With r2SCAN+D3(BJ), we obtain for a neutral Al-on-Ag antisite defect (site 1 of 3) in Au₂Ag₅Al (Pbam, orthorhombic) (relative to the pure elements, supercell of 32 atoms) an E_f of -0.2 eV.

Calculations on a neutral Pd-on-Pt antisite defect (site 2 of 2) in Ba₈Pt₃Pd₂ (C2/m, monoclinic) (relative to the pure elements, supercell of 26 atoms) with PET-OMat-S (machine-learned potential) yield an E_f of 0.6 eV.

With SOGGA, we obtain for a neutral Cl vacancy defect (site 1 of 2) in BaZnCl₄ (Pbcn, orthorhombic) (relative to the pure elements, supercell of 24 atoms) (remark: doubtful: it includes the strain energy of another functional's geometry) an E_f of 3.8 eV.

Calculations on a neutral Pt vacancy defect in PtPd₄Cu₃ (Pmma, orthorhombic) (relative to the pure elements, supercell of 32 atoms) with DFT-HSE06 (remark: doubtful: it includes the strain energy of another functional's geometry) yield an E_f of 1.5 eV.

Calculations on a neutral Si vacancy defect (next to 2 Ge and 2 Si) in GeSi₃ (Pmmn, orthorhombic) (supercell size: 32 atoms, chemical potential limit: Si-rich) with mBEEF (remark: doubtful: it includes the strain energy of another functional's geometry) yield an E_f of 4.1 eV.

With r2SCAN+D3(BJ), we obtain for a neutral In vacancy defect (site 2 of 6) in In₃AlAs₄ (Cm, monoclinic) (relative to the pure elements, supercell of 48 atoms) (remark: doubtful: it includes the strain energy of another functional's geometry) an E_f of 4.0 eV.

Calculations on a neutral Ru vacancy defect (site 1 of 2) in ScBiRu₂O₆ (R3, rhombohedral) (relative to the pure elements, supercell of 30 atoms) with DFT-HSE06 (remark: doubtful: it includes the strain energy of another functional's geometry) yield an E_f of 0.8 eV.

Calculations on a neutral Li vacancy defect (site 2 of 2) in Li₂MgIrO₄ (P2/m, monoclinic) (relative to the pure elements, supercell of 32 atoms) with optB88-vdW (remark: doubtful: it includes the strain energy of another functional's geometry) yield an E_f of 3.8 eV.

With DFT (LDA), we obtain for neutral interstitial Cu in VSn₃S₆Se₂ (Cm, monoclinic) (relative to the pure elements, supercell of 24 atoms) (remark: doubtful: it includes the strain energy of another functional's geometry) an E_f of -0.8 eV.

Calculations on a neutral C interstitial in Co2Al3Si (Fd-3m) (24-atom cell, from the pure elements) with r2SCAN+rVV10 yield an E_f of 2.6 eV.

With DFT-r2SCAN, we obtain for a neutral Mn vacancy defect (next to 2 Mn and 10 Pt) in Mn₃Pt₅ (P2/m, monoclinic) (supercell size: 32 atoms, chemical potential limit: Mn-rich) an E_f of 2.6 eV.

Calculations on a neutral Al-on-Sb antisite defect (site 1 of 3) in In₂Al₃Sb₅ (I4̄m2, tetragonal) (relative to the pure elements, supercell of 30 atoms) with DFT-r2SCAN yield an E_f of 2.8 eV.

Calculations on a neutral P interstitial in Y6As2PTe3 (P-1) (36-atom cell, from the pure elements) with PET-MAD-S 1.6 (machine-learned potential) yield an E_f of 1.2 eV.

With DFT-r2SCAN, we obtain for a neutral Pt vacancy defect (site 1 of 4) in WMn₂Pt₉ (P4/mmm, tetragonal) (relative to the pure elements, supercell of 24 atoms) an E_f of 1.6 eV.

Calculations on a neutral Ta-on-Mo antisite defect (site 3 of 5) in TaMo₁₀ (C2/m, monoclinic) (supercell size: 33 atoms, chemical potential limit: Ta-rich) with DFT-HSE06 (remark: doubtful: it includes the strain energy of another functional's geometry) yield an E_f of -0.7 eV.

With DFT-r2SCAN, we obtain for a neutral N vacancy defect (site 2 of 3) in ZrNb₂N₃ (P6̄m2, hexagonal) (relative to the pure elements, supercell of 48 atoms) an E_f of 3.2 eV.

Calculations on a neutral Pt vacancy defect (site 2 of 4) in Ca₂Pt₇GaSi₃ (I4̄m2, tetragonal) (relative to the pure elements, supercell of 26 atoms) with DFT-HSE06 (remark: doubtful: it includes the strain energy of another functional's geometry) yield an E_f of 2.7 eV.

Calculations on a neutral Ag vacancy (site 6 of 7) in Ag14GaSn (Amm2) (32-atom cell, from the pure elements) with rVV10 (remark: doubtful: it includes the strain energy of another functional's geometry) yield an E_f of 0.1 eV.

With DFT (LDA), we obtain for a neutral Co vacancy defect (site 2 of 3) in Co₅CuAl₆ (Cmmm, orthorhombic) (relative to the pure elements, supercell of 36 atoms) (remark: doubtful: it includes the strain energy of another functional's geometry) an E_f of 1.3 eV.

Calculations on a neutral Rh vacancy defect in SrRhGeSi₂ (I4mm, tetragonal) (relative to the pure elements, supercell of 25 atoms) with optB88-vdW (remark: doubtful: it includes the strain energy of another functional's geometry) yield an E_f of 2.8 eV.

With MS-PBEl, we obtain for a neutral W-on-Ti antisite defect in Ti₂WAl (P4/mmm, tetragonal) (relative to the pure elements, supercell of 32 atoms) (remark: doubtful: it includes the strain energy of another functional's geometry) an E_f of 0.5 eV.

Calculations on a neutral S vacancy (6-fold site) in K2TiS3 (C2/c) (24-atom cell, from the pure elements) with DFT-PBEsol yield an E_f of 2.5 eV.

Calculations on a neutral Al-on-Ga antisite (site 2 of 6) in Ga6AlN3P4 (R3m) (42-atom cell, from the pure elements) with OFR2 (remark: doubtful: it includes the strain energy of another functional's geometry) yield an E_f of -0.3 eV.

Calculations on a neutral Hf vacancy (site 3 of 3) in Hf5C3Sn2 (C2/m) (30-atom cell, from the pure elements) with vdW-DF3-opt1 (remark: doubtful: it includes the strain energy of another functional's geometry) yield an E_f of 4.8 eV.